Relaxed structures from a DFT study of these cases:
- a Si dangling bond (backed by three O) with added O near the interface of SiO2 on Si(110)
- a Si dangling bond (backed by three O) near the interface of SiO2 on Si(110)

They can include metastable forms and reference structures, such as a clean host or a free molecule. Learned potentials proposed many of the starting structures, and made any amorphous part.

A periodic cell (H5O74Si152, charge -1), relaxed in r2SCAN:
231
Lattice="10.8886 0 0 0 11.5491 0 -0.1241 0.8352 31.0585" pbc="T T T"
Si 1.525 4.092 0.526
Si 1.506 0.319 0.613
Si 7.926 2.158 0.634
Si 7.956 6.095 0.634
Si 1.426 7.898 0.647
Si 2.86 6.045 0.675
Si 2.72 9.866 0.691
Si 6.625 0.21 0.835
Si 2.912 2.198 0.768
Si 6.677 4.138 0.843
Si 6.682 8.047 0.841
Si 8.072 9.936 0.767
Si 9.502 2.199 2.437
Si 0.028 4.115 2.426
Si 9.519 6.043 2.444
Si 0.012 0.295 2.489
Si -0.003 7.959 2.541
Si 9.537 9.906 2.597
Si 4.067 6.05 2.695
Si 3.988 9.886 2.684
Si 5.342 0.252 2.764
Si 4.056 2.214 2.79
Si 5.402 4.128 2.777
Si 5.384 8.001 2.767
Si 8.183 2.196 4.448
Si 1.293 0.282 4.5
Si 1.287 4.129 4.466
Si 8.19 6.044 4.451
Si 1.296 7.966 4.524
Si 8.183 9.9 4.54
Si 6.816 0.269 4.572
Si 2.635 2.208 4.614
Si 6.835 4.124 4.593
Si 2.654 6.046 4.554
Si 6.828 7.973 4.591
Si 2.636 9.898 4.574
Si 10.855 0.276 6.449
Si 9.498 2.197 6.415
Si 10.849 4.127 6.419
Si 9.495 6.052 6.423
Si 5.425 0.276 6.474
Si 4.057 2.203 6.488
Si 5.433 4.124 6.485
Si 4.057 6.044 6.455
Si 5.426 7.971 6.485
Si 10.855 7.97 6.466
Si 4.055 9.898 6.464
Si 9.505 9.898 6.479
Si 8.136 2.199 8.35
Si 1.336 4.124 8.349
Si 1.344 0.273 8.372
Si 6.773 0.274 8.399
Si 2.702 2.201 8.404
Si 6.776 4.123 8.407
Si 2.706 6.046 8.382
Si 8.132 6.052 8.355
Si 1.345 7.971 8.384
Si 6.769 7.973 8.416
Si 2.708 9.897 8.4
Si 8.133 9.897 8.394
Si 4.055 2.198 10.328
Si 9.504 2.195 10.271
Si -0.027 4.127 10.274
Si 5.418 4.124 10.329
Si 4.059 6.049 10.311
Si 9.501 6.053 10.275
Si -0.015 7.972 10.313
Si 5.421 7.975 10.348
Si 4.056 9.895 10.338
Si 9.508 9.893 10.306
Si -0.021 11.819 10.298
Si 5.416 11.821 10.322
Si 2.68 2.196 12.235
Si 8.143 2.192 12.197
Si 1.33 4.131 12.205
Si 6.788 4.125 12.241
Si 2.699 6.052 12.228
Si 8.148 6.054 12.204
Si 8.16 9.894 12.236
Si 1.329 11.813 12.236
Si 6.788 11.809 12.231
Si 1.334 7.975 12.257
Si 6.785 7.982 12.276
Si 2.699 9.897 12.271
Si 4.071 2.181 14.128
Si 9.521 2.189 14.1
Si -0.026 4.121 14.128
Si 4.084 6.067 14.133
Si 9.501 6.058 14.124
Si 5.42 11.819 14.146
Si 5.414 4.111 14.156
Si -0.019 7.974 14.196
Si 5.421 7.992 14.214
Si 4.038 9.9 14.225
Si 9.499 9.889 14.175
Si -0.02 11.813 14.169
Si 8.21 2.195 16.031
Si 1.458 4.103 15.961
Si 8.074 6.048 15.991
Si 2.715 6.063 16.028
Si 2.774 2.163 16.072
Si 6.782 4.091 16.066
Si 8.082 9.903 16.062
Si 1.329 11.846 16.11
Si 6.782 11.85 16.057
Si 1.3 7.965 16.166
Si 6.708 7.985 16.2
Si 2.676 9.894 16.184
Si 9.5 5.934 17.814
Si 9.632 2.325 17.935
Si 0.174 4.187 17.864
Si 4.12 2.175 18.02
Si 5.451 4.108 18.026
Si 4.026 5.984 17.968
Si 10.679 7.957 18.016
Si 9.424 9.964 17.967
Si -0.04 11.818 18.048
Si 5.463 11.793 18.006
Si 5.291 7.928 18.173
Si 3.999 9.967 18.175
O 8.576 2.763 19.124
O 8.58 5.513 19.121
H 3.209 2.179 19.203
O 1.004 4.325 19.296
O 3.069 5.962 19.302
O 6.452 11.714 19.313
O 6.365 4.134 19.404
O 8.558 10.111 19.361
O 0.871 11.6 19.401
O 6.088 7.634 19.597
O 3.133 10.279 19.552
Si 7.952 4.139 19.724
Si 1.904 5.323 20.217
Si 0.273 7.91 20.308
Si 7.444 10.862 20.27
Si 1.771 10.652 20.37
O 1.019 6.546 20.794
O 1.061 9.254 20.751
H 9.834 7.937 20.946
Si 6.125 8.169 21.128
O 6.658 9.692 21.053
O 8.312 4.125 21.266
O 8.084 11.917 21.3
O 2.534 4.508 21.439
O 1.958 11.446 21.745
O 4.647 8.198 21.8
O 7.021 7.191 22.071
O 3.085 2.092 22.34
O 4.972 3.94 22.358
Si 3.376 3.672 22.518
Si 8.742 4.574 22.743
Si 7.692 0.795 22.835
O 6.607 1.982 22.821
O 9.204 6.134 22.818
Si 2.095 0.97 22.953
O 9.975 3.677 23.239
Si 8.113 7.248 23.295
O 0.716 1.664 23.431
Si 6.092 3.383 23.42
Si 4.474 8.319 23.415
O 8.448 8.824 23.485
O 7.025 11.052 23.464
O 9.049 1.225 23.57
O 7.382 4.35 23.599
O 3.249 9.29 23.772
Si 10.211 2.249 23.979
O 2.926 4.043 24.035
O 4.096 6.846 24.002
O 5.863 8.847 24.049
Si 7.254 9.686 24.25
O 2.721 11.782 24.248
O 0.832 10.09 24.617
H 0.39 9.244 24.7
O 5.335 3.345 24.847
O 7.813 6.795 24.843
Si 2.433 10.273 24.773
Si 3.874 3.803 25.343
Si 3.581 6.7 25.538
O 10.148 2.515 25.581
O 1.98 6.997 25.618
O 7.603 9.924 25.786
O 10.277 7.153 25.917
O 6.541 0.865 26.034
O 9.097 4.866 26.127
O 3.923 5.23 26.115
Si 8.806 6.455 26.077
O 3.225 2.678 26.284
O 2.906 10.026 26.303
O 4.361 7.822 26.375
Si 9.482 3.418 26.745
Si 0.797 7.047 26.714
Si 6.732 11.046 26.698
Si 4.117 9.267 27.08
O 5.388 10.179 27.067
O 8.166 2.812 27.449
O 8.138 7.017 27.433
O 1.39 1.296 27.59
Si 2.666 2.27 27.723
O 0.915 5.768 27.672
O 0.98 8.317 27.683
O 10.521 3.579 27.987
O 7.466 10.986 28.191
O 9.881 12.06 28.348
O 2.208 3.622 28.511
O 9.66 9.461 28.488
O 3.753 1.48 28.625
Si 0.829 4.461 28.593
O 3.81 8.843 28.632
Si 7.471 3.349 28.789
O 7.404 4.952 28.771
Si 7.421 6.549 28.79
Si 0.323 9.197 28.848
Si 8.893 10.858 28.831
Si 0.545 12.127 28.756
O 5.943 2.869 28.912
O 5.907 7.123 28.883
O 1.105 10.615 28.953
Si 4.745 7.976 29.623
Si 4.816 2.047 29.692
O 8.323 2.903 30.119
O 0.575 4.868 30.146
O 8.299 7.009 30.095
O 0.681 1.344 30.186
O 0.442 8.507 30.313
O 3.771 6.964 30.447
O 8.841 10.913 30.462
O 5.516 0.878 30.566
H 3.544 10.707 30.614
O 4.012 3.017 30.72
O 5.486 8.985 30.652
H 5.578 5.027 30.787

A periodic cell (H5O74Si152, charge -1), relaxed in r2SCAN:
231
Lattice="10.8886 0 0 0 11.5491 0 -0.1241 0.8352 31.0585" pbc="T T T"
Si 1.483 4.047 0.534
Si 1.535 0.3 0.61
Si 7.93 2.114 0.637
Si 7.946 6.068 0.64
Si 1.415 7.876 0.6
Si 2.812 5.989 0.708
Si 2.726 9.834 0.681
Si 8.017 9.918 0.73
Si 2.917 2.191 0.777
Si 6.686 4.099 0.842
Si 6.649 8.004 0.828
Si 6.591 0.197 0.853
Si 9.493 2.162 2.442
Si 0.002 4.082 2.433
Si 9.51 6.021 2.443
Si 0.01 0.265 2.47
Si -0.005 7.936 2.511
Si 9.522 9.877 2.546
Si 4.042 6.029 2.712
Si 3.974 9.862 2.685
Si 5.316 0.236 2.777
Si 4.048 2.205 2.8
Si 5.397 4.114 2.771
Si 5.367 7.979 2.766
Si 8.169 2.174 4.449
Si 1.281 0.259 4.493
Si 1.271 4.11 4.469
Si 8.183 6.029 4.451
Si 1.282 7.947 4.511
Si 8.179 9.88 4.511
Si 6.807 0.247 4.57
Si 2.619 2.19 4.614
Si 6.827 4.109 4.59
Si 2.639 6.027 4.57
Si 6.818 7.955 4.585
Si 2.623 9.877 4.574
Si 10.846 0.261 6.445
Si 9.487 2.182 6.414
Si 10.837 4.113 6.421
Si 9.486 6.039 6.423
Si 5.417 0.259 6.472
Si 4.048 2.188 6.486
Si 5.425 4.109 6.484
Si 4.05 6.03 6.463
Si 5.42 7.957 6.484
Si 10.846 7.956 6.457
Si 4.045 9.882 6.463
Si 9.495 9.884 6.461
Si 1.33 4.114 8.349
Si 1.336 0.263 8.371
Si 6.766 0.263 8.396
Si 2.696 2.191 8.403
Si 8.129 2.188 8.351
Si 6.769 4.113 8.408
Si 2.699 6.037 8.386
Si 8.125 6.042 8.356
Si 1.337 7.961 8.378
Si 6.763 7.965 8.416
Si 2.7 9.887 8.4
Si 8.128 9.887 8.382
Si 4.05 2.193 10.328
Si 9.5 2.19 10.272
Si -0.031 4.122 10.276
Si 5.414 4.118 10.332
Si 4.056 6.045 10.313
Si 9.496 6.048 10.275
Si -0.02 7.966 10.31
Si 4.05 9.891 10.339
Si 9.505 9.888 10.297
Si -0.024 11.814 10.301
Si 5.411 11.816 10.318
Si 5.416 7.971 10.351
Si 2.679 2.197 12.238
Si 8.142 2.193 12.199
Si 1.328 4.131 12.207
Si 6.785 4.123 12.246
Si 2.699 6.051 12.23
Si 8.143 6.053 12.207
Si 8.16 9.894 12.228
Si 1.328 11.814 12.243
Si 6.787 11.809 12.223
Si 1.333 7.974 12.255
Si 6.783 7.984 12.279
Si 2.697 9.897 12.274
Si 4.07 2.185 14.133
Si 9.52 2.195 14.103
Si -0.026 4.128 14.132
Si 4.089 6.071 14.133
Si 9.498 6.063 14.125
Si 5.42 11.822 14.137
Si 5.418 4.114 14.169
Si -0.018 7.976 14.195
Si 5.423 7.998 14.223
Si 4.036 9.905 14.23
Si 9.503 9.893 14.165
Si -0.02 11.82 14.179
Si 8.214 2.202 16.036
Si 1.461 4.116 15.964
Si 2.729 6.071 16.028
Si 8.082 6.061 15.999
Si 6.787 11.854 16.041
Si 2.772 2.174 16.078
Si 6.791 4.102 16.082
Si 8.093 9.909 16.05
Si 1.317 11.857 16.134
Si 1.306 7.968 16.163
Si 6.711 7.999 16.212
Si 2.664 9.906 16.184
Si 9.515 5.951 17.82
Si 9.635 2.336 17.946
Si 0.183 4.195 17.873
Si 4.129 2.201 18.019
Si 4.046 6.01 17.968
Si 10.709 7.962 18.03
Si 9.427 9.951 17.963
Si 5.448 11.806 17.972
Si 5.471 4.131 18.054
Si -0.052 11.822 18.086
Si 5.286 7.97 18.191
Si 3.976 9.995 18.174
O 8.575 2.797 19.118
O 8.582 5.548 19.123
H 3.219 2.184 19.203
O 1.022 4.33 19.3
O 3.066 5.997 19.284
O 8.506 10.042 19.323
O 6.447 11.714 19.262
O 6.382 4.164 19.437
O 0.845 11.608 19.451
O 6.053 7.715 19.629
O 3.127 10.33 19.56
Si 7.975 4.173 19.743
Si 1.932 5.328 20.213
Si 7.438 10.868 20.223
Si 0.302 7.908 20.332
Si 1.772 10.669 20.406
O 1.047 6.538 20.816
O 1.09 9.255 20.784
H 9.86 7.938 20.958
O 6.633 9.772 21.084
O 8.145 11.982 21.141
Si 6.077 8.251 21.168
O 8.403 4.149 21.271
O 2.618 4.493 21.395
O 4.578 8.317 21.801
O 1.944 11.451 21.801
O 6.926 7.23 22.098
O 3.202 2.068 22.284
O 5.069 3.935 22.33
Si 3.472 3.655 22.462
Si 7.874 0.853 22.694
Si 8.816 4.662 22.742
O 6.653 1.914 22.794
O 9.136 6.242 22.807
Si 2.188 1.007 22.968
O 9.215 1.496 23.279
O 10.152 3.905 23.251
Si 8.018 7.324 23.338
Si 6.182 3.338 23.377
Si 4.452 8.4 23.427
O 0.866 1.8 23.468
O 7.566 11.083 23.456
O 7.489 4.263 23.6
O 8.362 8.851 23.569
Si 10.34 2.431 23.907
O 3.204 9.326 23.86
O 3.012 4.006 23.981
O 4.08 6.899 23.967
O 5.843 8.954 23.995
O 2.809 11.836 24.278
H 0.419 9.825 24.433
Si 7.183 9.853 24.432
O 5.411 3.26 24.81
O 7.71 6.723 24.844
Si 2.579 10.362 24.932
O 0.997 10.08 25.155
Si 3.953 3.777 25.291
O 6.192 11.059 25.443
O 10.129 2.559 25.52
Si 3.559 6.674 25.487
O 1.954 6.907 25.612
O 10.217 7.125 25.9
O 7.811 9.423 25.943
O 3.995 5.212 26.035
O 9.029 4.867 26.149
Si 8.733 6.464 26.065
O 3.307 2.673 26.263
O 4.32 7.778 26.365
O 3.243 10.186 26.414
Si 9.467 3.428 26.718
Si 0.744 7.053 26.673
Si 6.786 10.404 26.764
Si 4.16 9.126 27.228
O 8.159 2.752 27.416
O 1.425 1.319 27.546
O 8.083 6.993 27.451
O 0.948 8.344 27.617
O 5.61 9.686 27.616
Si 2.687 2.307 27.689
O 0.838 5.813 27.702
O 7.567 11.205 27.947
O 10.508 3.57 27.96
O 2.204 3.667 28.44
O 9.93 12.138 28.358
O 9.647 9.537 28.464
O 3.756 1.511 28.615
Si 0.803 4.474 28.57
O 3.658 8.608 28.699
Si 0.603 12.15 28.729
Si 7.501 3.293 28.788
O 7.482 4.892 28.798
Si 7.407 6.49 28.806
Si 0.315 9.222 28.791
Si 8.908 10.953 28.766
O 5.958 2.838 28.888
O 5.86 6.968 28.927
O 1.126 10.626 28.899
Si 4.81 2.064 29.695
Si 4.699 7.823 29.67
O 8.326 2.812 30.119
O 0.558 4.816 30.143
O 8.278 6.996 30.099
O 0.76 1.352 30.163
O 0.427 8.531 30.261
O 8.687 10.979 30.373
O 3.783 6.8 30.534
O 5.491 0.885 30.57
O 5.436 8.886 30.648
H 3.559 10.683 30.612
O 4.004 3.043 30.709
H 5.602 4.974 30.775

A periodic cell (H5O74Si152, charge +1), relaxed in r2SCAN:
231
Lattice="10.8886 0 0 0 11.5491 0 -0.1241 0.8352 31.0585" pbc="T T T"
Si 1.514 4.085 0.514
Si 1.499 0.315 0.594
Si 7.93 2.149 0.617
Si 7.956 6.086 0.623
Si 1.425 7.893 0.636
Si 2.863 6.03 0.669
Si 2.724 9.857 0.677
Si 6.615 0.208 0.823
Si 2.916 2.19 0.755
Si 6.668 4.134 0.831
Si 6.671 8.047 0.833
Si 8.076 9.93 0.765
Si 9.495 2.196 2.427
Si 0.028 4.104 2.417
Si 9.511 6.042 2.439
Si 0.015 0.286 2.479
Si 0 7.948 2.533
Si 9.532 9.905 2.597
Si 4.062 6.048 2.691
Si 3.978 9.884 2.675
Si 5.342 0.239 2.758
Si 4.048 2.211 2.783
Si 5.405 4.114 2.769
Si 5.385 7.99 2.766
Si 8.182 2.185 4.438
Si 8.19 6.035 4.446
Si 1.287 0.28 4.492
Si 1.28 4.127 4.457
Si 1.289 7.964 4.519
Si 8.183 9.89 4.54
Si 6.809 0.268 4.569
Si 2.637 2.196 4.611
Si 6.829 4.124 4.593
Si 2.655 6.034 4.552
Si 6.821 7.972 4.594
Si 2.637 9.885 4.572
Si 10.855 0.263 6.446
Si 9.491 2.197 6.408
Si 10.85 4.115 6.414
Si 9.49 6.05 6.42
Si 5.423 0.266 6.475
Si 4.05 2.202 6.49
Si 5.431 4.114 6.485
Si 4.05 6.043 6.459
Si 5.424 7.961 6.489
Si 10.855 7.958 6.465
Si 4.047 9.898 6.467
Si 9.499 9.897 6.48
Si 8.137 2.187 8.349
Si 1.328 4.124 8.35
Si 1.334 0.275 8.375
Si 6.767 0.273 8.401
Si 2.699 2.192 8.407
Si 6.771 4.123 8.41
Si 2.702 6.037 8.385
Si 8.133 6.041 8.355
Si 1.335 7.972 8.389
Si 6.763 7.973 8.421
Si 2.703 9.888 8.404
Si 8.133 9.886 8.398
Si 4.048 2.198 10.333
Si 9.495 2.196 10.276
Si -0.029 4.118 10.278
Si 5.417 4.114 10.333
Si 4.051 6.05 10.317
Si 9.494 6.054 10.281
Si -0.02 7.965 10.321
Si 4.047 9.897 10.346
Si 9.499 9.895 10.316
Si -0.024 11.811 10.306
Si 5.415 11.812 10.328
Si 5.418 7.966 10.354
Si 2.679 2.188 12.244
Si 8.138 2.187 12.204
Si 1.324 4.13 12.211
Si 6.779 4.126 12.249
Si 2.696 6.045 12.235
Si 8.141 6.047 12.208
Si 8.154 9.889 12.246
Si 1.321 11.815 12.246
Si 6.778 11.812 12.242
Si 1.326 7.976 12.267
Si 6.776 7.985 12.286
Si 2.696 9.889 12.282
Si 4.06 2.183 14.143
Si 9.511 2.192 14.109
Si -0.03 4.116 14.134
Si 4.076 6.067 14.143
Si 9.491 6.059 14.13
Si 5.409 4.106 14.168
Si -0.024 7.969 14.205
Si 5.415 7.987 14.224
Si 4.028 9.901 14.239
Si 9.491 9.891 14.187
Si -0.025 11.81 14.181
Si 5.414 11.812 14.161
Si 8.203 2.193 16.041
Si 1.448 4.107 15.968
Si 8.065 6.043 15.992
Si 2.711 6.061 16.037
Si 2.766 2.16 16.088
Si 6.77 4.092 16.08
Si 8.077 9.898 16.071
Si 1.317 11.847 16.123
Si 6.775 11.852 16.071
Si 1.29 7.967 16.178
Si 6.699 7.987 16.21
Si 2.668 9.893 16.195
Si 9.49 5.94 17.819
Si 9.621 2.326 17.949
Si 0.165 4.187 17.875
Si 4.109 2.175 18.037
Si 5.441 4.107 18.047
Si 4.015 5.987 17.984
Si 10.675 7.954 18.027
Si 9.414 9.961 17.981
Si 5.457 11.792 18.022
Si -0.05 11.818 18.065
Si 5.284 7.93 18.185
Si 3.988 9.968 18.187
O 8.558 2.766 19.126
O 8.562 5.516 19.114
H 3.193 2.168 19.215
O 0.994 4.332 19.3
O 3.051 5.971 19.308
O 6.449 11.716 19.322
O 6.354 4.14 19.42
O 8.537 10.093 19.364
O 0.866 11.602 19.409
O 6.086 7.649 19.602
O 3.121 10.274 19.558
Si 7.944 4.145 19.734
Si 1.892 5.327 20.229
Si 0.261 7.914 20.328
Si 7.436 10.857 20.28
Si 1.764 10.655 20.384
O 1.004 6.548 20.805
O 1.048 9.259 20.762
H 9.815 7.944 20.947
Si 6.109 8.177 21.138
O 6.643 9.701 21.075
O 8.328 4.138 21.268
O 8.094 11.907 21.301
O 2.524 4.504 21.441
O 4.626 8.207 21.795
O 1.959 11.452 21.752
O 7.001 7.199 22.083
O 3.102 2.093 22.347
O 4.97 3.962 22.349
Si 3.377 3.677 22.519
Si 8.749 4.597 22.745
Si 7.703 0.819 22.821
O 6.622 2.009 22.797
O 9.2 6.161 22.817
Si 2.101 0.979 22.958
O 9.983 3.705 23.247
Si 8.101 7.264 23.296
O 0.725 1.685 23.425
Si 6.096 3.405 23.401
Si 4.449 8.328 23.41
O 8.422 8.848 23.481
O 7.019 11.107 23.504
O 9.054 1.25 23.562
O 7.382 4.374 23.594
O 3.21 9.279 23.771
Si 10.222 2.271 23.971
O 2.932 4.048 24.037
O 4.105 6.85 24.001
O 5.831 8.89 24.041
Si 7.23 9.708 24.236
O 2.714 11.781 24.256
O 0.804 10.101 24.629
H 0.366 9.248 24.655
O 5.344 3.328 24.832
O 7.806 6.816 24.846
Si 2.406 10.273 24.77
Si 3.887 3.8 25.337
Si 3.587 6.691 25.533
O 10.151 2.522 25.577
O 1.984 6.975 25.613
O 7.571 9.935 25.784
O 10.276 7.154 25.911
O 6.522 0.863 26.139
O 9.087 4.872 26.126
O 3.948 5.226 26.112
Si 8.805 6.461 26.07
O 3.241 2.676 26.283
O 2.886 10.025 26.302
O 4.353 7.821 26.378
Si 9.48 3.424 26.735
Si 0.798 7.039 26.702
Si 6.719 10.99 26.747
Si 4.081 9.256 27.08
O 5.352 10.184 27.085
O 8.159 2.809 27.433
O 8.137 7.024 27.431
O 1.389 1.291 27.577
Si 2.663 2.269 27.712
O 0.904 5.767 27.674
O 0.989 8.312 27.67
O 10.508 3.575 27.988
O 7.465 10.951 28.217
O 9.877 12.046 28.338
O 2.2 3.614 28.509
O 9.664 9.444 28.499
O 3.746 1.475 28.624
Si 0.821 4.455 28.583
O 3.791 8.835 28.637
Si 0.545 12.119 28.739
Si 7.471 3.349 28.775
O 7.404 4.952 28.776
Si 7.418 6.55 28.779
Si 0.334 9.184 28.836
Si 8.907 10.841 28.839
O 5.946 2.861 28.905
O 5.903 7.12 28.878
O 1.105 10.608 28.951
Si 4.737 7.967 29.614
Si 4.814 2.042 29.679
O 8.324 2.9 30.108
O 0.567 4.856 30.143
O 8.29 7.016 30.091
O 0.674 1.334 30.175
O 0.457 8.488 30.302
O 3.772 6.952 30.448
O 8.851 10.916 30.47
O 5.513 0.869 30.556
O 5.476 8.975 30.649
H 3.553 10.714 30.605
O 4.02 3.014 30.718
H 5.568 5.012 30.776

A periodic cell (H5O74Si152, charge +1, net moment 2 μB), relaxed in r2SCAN:
231
Lattice="10.8886 0 0 0 11.5491 0 -0.1241 0.8352 31.0585" pbc="T T T"
Si 1.525 4.103 0.516
Si 1.505 0.326 0.602
Si 7.93 2.164 0.626
Si 7.965 6.093 0.627
Si 2.869 6.054 0.662
Si 1.429 7.907 0.657
Si 2.726 9.872 0.691
Si 6.621 0.221 0.836
Si 2.915 2.206 0.759
Si 6.673 4.146 0.838
Si 6.688 8.05 0.848
Si 8.071 9.941 0.793
Si 9.504 2.209 2.429
Si 0.035 4.119 2.421
Si 9.52 6.048 2.443
Si 0.019 0.301 2.485
Si 0 7.96 2.546
Si 9.544 9.917 2.608
Si 4.068 6.054 2.687
Si 3.988 9.891 2.684
Si 5.342 0.253 2.764
Si 4.051 2.22 2.786
Si 5.405 4.126 2.774
Si 5.387 7.999 2.769
Si 8.186 2.197 4.441
Si 8.192 6.044 4.449
Si 1.294 0.289 4.498
Si 1.286 4.135 4.463
Si 1.296 7.971 4.527
Si 8.185 9.901 4.545
Si 6.815 0.277 4.572
Si 2.639 2.208 4.615
Si 6.834 4.13 4.594
Si 2.658 6.044 4.55
Si 6.827 7.978 4.594
Si 2.639 9.896 4.577
Si 10.858 0.272 6.449
Si 9.496 2.202 6.411
Si 10.852 4.124 6.417
Si 9.495 6.056 6.423
Si 5.427 0.275 6.478
Si 4.055 2.208 6.492
Si 5.435 4.122 6.487
Si 4.056 6.049 6.456
Si 5.428 7.969 6.489
Si 10.857 7.966 6.469
Si 4.054 9.903 6.468
Si 9.504 9.903 6.484
Si 8.139 2.194 8.35
Si 1.34 0.278 8.376
Si 6.771 0.277 8.403
Si 2.702 2.198 8.408
Si 1.333 4.128 8.351
Si 6.775 4.127 8.41
Si 2.705 6.043 8.383
Si 8.135 6.047 8.358
Si 1.341 7.975 8.39
Si 6.768 7.976 8.42
Si 2.707 9.894 8.404
Si 8.136 9.893 8.4
Si 4.052 2.2 10.333
Si 9.5 2.198 10.275
Si -0.027 4.121 10.279
Si 5.418 4.118 10.333
Si 4.055 6.051 10.315
Si 9.498 6.055 10.281
Si -0.016 7.968 10.321
Si 4.052 9.898 10.345
Si 9.504 9.896 10.315
Si -0.021 11.815 10.305
Si 5.417 11.816 10.329
Si 5.42 7.969 10.352
Si 2.681 2.189 12.243
Si 8.141 2.188 12.202
Si 1.327 4.13 12.21
Si 6.783 4.125 12.247
Si 2.698 6.046 12.233
Si 8.144 6.048 12.21
Si 8.157 9.89 12.245
Si 1.325 11.814 12.244
Si 6.782 11.812 12.242
Si 1.33 7.975 12.265
Si 6.781 7.983 12.281
Si 2.698 9.892 12.279
Si 4.064 2.181 14.141
Si 9.515 2.189 14.105
Si -0.027 4.115 14.134
Si 4.078 6.065 14.141
Si 9.495 6.056 14.132
Si 5.41 4.105 14.165
Si -0.022 7.968 14.203
Si 5.417 7.985 14.217
Si 4.032 9.9 14.235
Si 9.494 9.889 14.184
Si -0.023 11.808 14.177
Si 5.418 11.812 14.163
Si 8.208 2.192 16.037
Si 1.451 4.102 15.969
Si 8.07 6.041 15.998
Si 2.712 6.057 16.036
Si 2.767 2.155 16.086
Si 6.776 4.088 16.075
Si 8.078 9.896 16.07
Si 1.319 11.842 16.119
Si 6.78 11.85 16.074
Si 1.293 7.962 16.174
Si 6.703 7.983 16.2
Si 2.668 9.889 16.189
Si 9.495 5.932 17.826
Si 9.627 2.32 17.943
Si 0.17 4.183 17.877
Si 4.112 2.171 18.033
Si 5.445 4.102 18.037
Si 4.02 5.98 17.978
Si 10.677 7.951 18.026
Si 9.412 9.954 17.981
Si 5.457 11.787 18.022
Si -0.051 11.811 18.059
Si 5.285 7.927 18.166
Si 3.989 9.964 18.177
O 8.563 2.75 19.127
O 8.578 5.503 19.133
H 3.201 2.169 19.216
O 0.998 4.328 19.306
O 3.068 5.959 19.314
O 6.431 11.698 19.341
O 6.358 4.132 19.415
O 8.529 10.081 19.368
O 0.864 11.599 19.408
O 6.101 7.649 19.584
O 3.125 10.27 19.556
Si 7.946 4.129 19.729
Si 1.9 5.325 20.227
Si 0.272 7.913 20.321
Si 7.426 10.835 20.281
Si 1.766 10.653 20.375
O 1.019 6.55 20.807
O 1.053 9.259 20.77
H 9.829 7.939 20.95
Si 6.109 8.155 21.12
O 6.645 9.682 21.102
O 8.31 4.101 21.272
O 8.08 11.874 21.323
O 2.525 4.506 21.451
O 1.965 11.458 21.743
O 4.621 8.177 21.773
O 6.992 7.17 22.073
O 3.113 2.096 22.364
O 4.976 3.966 22.362
Si 3.38 3.682 22.525
Si 8.752 4.578 22.735
Si 7.71 0.815 22.828
O 6.62 1.997 22.821
O 9.208 6.141 22.792
Si 2.106 0.976 22.951
O 9.992 3.699 23.246
Si 8.111 7.242 23.265
O 0.735 1.682 23.438
Si 6.101 3.405 23.406
Si 4.442 8.31 23.382
O 8.426 8.835 23.424
O 9.064 1.248 23.559
O 7.392 4.365 23.604
O 7.029 11.129 23.583
O 3.209 9.265 23.75
Si 10.23 2.269 23.975
O 2.943 4.054 24.048
O 4.112 6.842 24
O 5.827 8.887 24.006
Si 7.237 9.668 24.191
O 2.716 11.767 24.248
H 0.375 9.215 24.585
O 0.796 10.077 24.599
Si 2.396 10.257 24.744
O 5.352 3.309 24.843
O 7.832 6.827 24.828
Si 3.897 3.806 25.346
Si 3.608 6.698 25.537
O 10.143 2.52 25.581
O 2.008 6.987 25.632
O 7.591 9.837 25.758
O 10.292 7.156 25.907
O 6.79 0.822 26.1
O 9.087 4.874 26.126
O 3.976 5.234 26.116
Si 8.817 6.467 26.065
O 3.256 2.681 26.297
O 2.867 10.01 26.28
O 4.387 7.841 26.362
Si 9.477 3.427 26.739
Si 0.809 7.038 26.709
Si 6.797 10.875 26.734
O 5.324 10.282 26.944
Si 4.09 9.28 27.044
O 8.146 2.805 27.428
O 8.143 7.033 27.421
O 1.386 1.296 27.576
Si 2.661 2.272 27.723
O 0.901 5.751 27.659
O 0.997 8.3 27.691
O 10.495 3.576 27.998
O 7.477 10.926 28.201
O 9.872 12.046 28.342
O 2.192 3.616 28.513
O 9.668 9.442 28.501
O 3.748 1.476 28.627
Si 0.812 4.456 28.593
O 3.866 8.908 28.613
O 7.389 4.959 28.743
Si 0.547 12.124 28.744
Si 7.462 3.359 28.778
Si 7.424 6.558 28.775
Si 0.341 9.183 28.85
O 5.94 2.849 28.877
O 5.915 7.147 28.863
O 1.104 10.611 28.937
Si 8.924 10.836 28.863
Si 4.761 8.003 29.613
Si 4.812 2.051 29.69
O 8.314 2.914 30.105
O 0.566 4.871 30.145
O 8.298 7.008 30.085
O 0.674 1.336 30.176
O 0.453 8.507 30.318
O 3.762 7.006 30.42
O 8.829 10.919 30.474
O 5.526 0.882 30.556
O 5.51 9 30.644
H 3.548 10.714 30.612
O 4.02 3.028 30.715
H 5.58 5.033 30.775
